Computed values

tetragonal Zr2MnCoIr2Al2 in P-4m2, No. 115
functional: r2SCAN meta-GGA
bare conduction-electron plasma energy E_p: 2.47 eV
first (lowest) plasmon energy: 16.27 eV
solar absorptance of an opaque sample: 53 %
light transmittance τ_v of a 10 nm layer: 28 %
spectral extent of optical hyperbolicity: 0.00 eV
mean ε2 over 800–2500 nm (interband only, no Drude term): 23

hexagonal ScPtSi in P-62m, No. 189
functional: r2SCAN meta-GGA
bare conduction-electron plasma energy E_p: 3.53 eV
lowest of the three principal unscreened plasma energies: 2.86 eV
first (lowest) plasmon energy: 17.18 eV
solar absorptance of an opaque sample: 52 %
light transmittance τ_v of a 10 nm layer: 33 %
spectral extent of optical hyperbolicity: 0.00 eV

BaAuZn in P-6m2
functional: r2SCAN meta-GGA
bare conduction-electron plasma energy E_p: 4.79 eV
lowest of the three principal unscreened plasma energies: 4.00 eV
first (lowest) plasmon energy: 3.88 eV
transparency window width above the plasmon energy: 0.00 eV
localised surface plasmon Q factor (−ε_1/ε_2) for 633 nm light: 0.41
solar absorptance of an opaque sample: 35 %

tetragonal CaGaSn2 in P4/mmm, No. 123
functional: r2SCAN meta-GGA
bare conduction-electron plasma energy E_p: 6.80 eV
lowest of the three principal unscreened plasma energies: 6.17 eV
first (lowest) plasmon energy: 13.16 eV
localised surface plasmon Q factor (−ε_1/ε_2) for 633 nm light: 1.0
solar absorptance of an opaque sample: 21 %
light transmittance τ_v of a 10 nm layer: 15 %

cubic EuRh3C in Pm-3m, No. 221
functional: r2SCAN meta-GGA
bare conduction-electron plasma energy E_p: 3.02 eV
first (lowest) plasmon energy: 12.03 eV
solar absorptance of an opaque sample: 47 %
light transmittance τ_v of a 10 nm layer: 18 %
mean ε2 over 800–2500 nm (interband only, no Drude term): 20

Sr2Ag4SnSb3 in P-4m2
functional: r2SCAN+rVV10
bare conduction-electron plasma energy E_p: 3.32 eV
lowest of the three principal unscreened plasma energies: 1.53 eV
first (lowest) plasmon energy: 12.07 eV
solar absorptance of an opaque sample: 49 %
light transmittance τ_v of a 10 nm layer: 36 %
spectral extent of optical hyperbolicity: 0.35 eV

cubic MgNi4Bi in F-43m, No. 216
functional: r2SCAN meta-GGA
bare conduction-electron plasma energy E_p: 3.02 eV
first (lowest) plasmon energy: 15.55 eV
localised surface plasmon Q factor (−ε_1/ε_2) for 633 nm light: 0.45
solar absorptance of an opaque sample: 35 %
light transmittance τ_v of a 10 nm layer: 24 %
mean ε2 over 800–2500 nm (interband only, no Drude term): 60

tetragonal LaRuAs2 in I4/mmm, No. 139
functional: r2SCAN meta-GGA
bare conduction-electron plasma energy E_p: 3.82 eV
lowest of the three principal unscreened plasma energies: 1.42 eV
first (lowest) plasmon energy: 16.51 eV
localised surface plasmon Q factor (−ε_1/ε_2) for 633 nm light: 0.05
solar absorptance of an opaque sample: 45 %
light transmittance τ_v of a 10 nm layer: 27 %